Crystal	Case	Functional	Remark	A_iso(³¹P) [MHz]	³¹P dipolar HFC A_dip (A∥ = A_iso + 2A_dip) [MHz]
GaP	Te replacing P complexed with a P-site vacancy, charge +1, spin 1/2, about C1 symmetry, nucleus: P with 4 Ga at 2.33 to 2.37 Å, 2.37 Å from the atom with the most spin	PBEsol on HSE06 geometries	this charge is never the stable one; the isotropic part lacks core polarization; in a test radical the isotropic part was over 25% off the all-electron value	93.1	17.2